- 2-atom bismuth cluster adsorbed on the hydrogen-passivated 4H-SiC(0001) surface (one H per outermost Si), most stable isomer lying flat on the surface: r2SCAN+rVV10 minimum intra-cluster Bi-Bi bond length 2.67 angstrom, shortest bond length to surface H 3.24 angstrom, Q$_{Bader}$ of the cluster 0.04 e, net Hirshfeld spin moment of the cluster 0.0 μB, binding energy of the cluster to the surface, relative to the free cluster in the same frozen geometry (positive if bound) 0.25 eV
- supported Bi_2 cluster on hydroxylated α-Al$_{2}$O$_{3}$(0001) at a bridging-OH density of 15.3 nm⁻², most stable isomer lying flat on the surface: r2SCAN+rVV10 (remark: the flat form isn't level) minimum intra-cluster Bi-Bi bond length 2.66 angstrom, shortest bond length to surface O 2.66 angstrom, Q$_{Bader}$ of the cluster 0.04 e, net Hirshfeld spin moment of the cluster 0.0 μB, binding energy of the cluster to the surface, relative to the free cluster in the same frozen geometry (positive if bound) 0.62 eV